DFT results

We ran r2SCAN meta-GGA on TiNbMn4SnSb (P4/mmm) and found that its modulus of rigidity (G) is 40 GPa and its tensile modulus is 106 GPa.
When Fe11O12 (P-1, triclinic) is calculated with r2SCAN+U, the bulk modulus B is 172 GPa.
When CaMn4Al8 (I4/mmm, tetragonal) is calculated with r2SCAN meta-GGA, the formation enthalpy is -0.29 eV per atom.
We ran r2SCAN meta-GGA on LiGdHfO4 (C2/m) (remark: the magnetic order is undecided) and found that its total magnetic moment per atom is 0.00 μB/atom.
We ran r2SCAN meta-GGA on LiBe2BO4 (Pmn21, orthorhombic) and found that its total magnetic moment per atom is 0.00 μB/atom.
We ran r2SCAN+rVV10 on SiP2N4S (P3, trigonal) and found that its formation enthalpy is -0.57 eV per atom.
We ran HSE06 hybrid DFT on KBiRe2O6 (Pmn21) and found that its theoretical band gap is 1.46 eV.
We ran r2SCAN meta-GGA on Hf6N (R-3, rhombohedral) and found that its mean atomic volume is 19.6 Å³/atom.
When LiMnAs (P4/nmm, tetragonal) is calculated with r2SCAN+rVV10, the density is 4.81 g/cc, the energy relative to the most stable decomposition products is 114 meV/atom, the atomization energy per atom is 3.30 eV per atom and the N(EF) is 0.14 per eV per atom. Measurements on LiMnAs (LiMnP type, P4/nmm) find a density of 4.02 g/cm³ (measured density).
When MgBe5N4 (R3m) is calculated with r2SCAN meta-GGA, the total magnetic moment per atom is 0.00 μB/atom.
We ran r2SCAN meta-GGA on Zr2Mn3Bi (P63/mmc) and found that its bulk modulus B is 88 GPa.
We ran HSE06 fit to orders on Al2VO4 (P4122) (transition: Néel) and found that its MFA antiferromagnetic ordering temperature T_N by total-energy mapping with the HSE06 hybrid functional is 1099 K and its HSE06 Weiss constant from a fit to ordered spin states is -1131 K.
We ran r2SCAN+U on ZnFeInO4 (P4122, tetragonal) and found that its formation enthalpy is -1.73 eV per atom.
We ran r2SCAN+rVV10 on Co2ZrSe3 (P21/m, monoclinic) (remark: the magnetic order is undecided) and found that its maximum on-site magnetic moment is 1.91 μ_B, its net magnetization is 0.31 T, its abs((N_↑ − N_↓)/(N_↑ + N_↓)) at EF is 6 % and its energy gain of the FM state over the most stable alternative spin configuration is 0.0 meV per magnetic atom.
We ran r2SCAN+rVV10 on Cs2SrCdI6 (P21/c) and found that its total magnetic moment per atom is 0.00 μB/atom.
We ran r2SCAN+rVV10 on SnSe7 (P1) and found that its density is 4.80 g/cc, its energy relative to the most stable decomposition products is 37 meV/atom, its atomization energy per atom is 2.93 eV per atom and its N(EF) is 0.03 per eV per atom.